Computed values

a free-standing (-101) film of 8 cation layers cut from monoclinic (P21/c) ZrO2, with 1 H2O taken up on each face per 35 Å² cell by PBEsol on r2SCAN+rVV10 geometries (remark: not checked against measurements) => total energy referenced to the bulk monoclinic (P21/c) crystal and isolated H2O molecules at T = 0 K 176.9 meV per cation
substrate-free HfO2 film 3 cation layers thick, cut parallel to the (111) plane of the monoclinic P21/c crystal, with 4 H2O taken up on each face per 49 Å² cell by r2SCAN+rVV10 (remark: not checked against measurements) => total energy referenced to the bulk monoclinic (P21/c) crystal and isolated H2O molecules at T = 0 K -82.7 meV per cation
a free-standing (010) film of 6 cation layers cut from non-polar orthorhombic (Pbcn) Hf0.5Zr0.5O2, indexed on a 4.9 × 5.7 × 5.2 Å cell, Hf and Zr in alternate planes, with 2 H2O taken up on each face per 26 Å² cell by r2SCAN+rVV10 (remark: not checked against measurements; it may have no barrier to the lower form; only metastable) => total energy referenced to the bulk monoclinic (P21/c) crystal and isolated H2O molecules at T = 0 K 112.5 meV per cation, E_rel with respect to the lowest minimum located for this film 83 meV per cation